Computed values

When NbWSe4 (Cm) is calculated with PBE (remark: doubtful: it includes the strain energy of another functional's geometry), the energy of formation is -0.67 eV per atom.

When tetragonal ordered Na₀.₅Li₀.₅Ba₀.₂₅Sr₀.₇₅H₃ (P4̄m2, tetragonal) is calculated with PBE, the energy of formation is -0.39 eV per atom.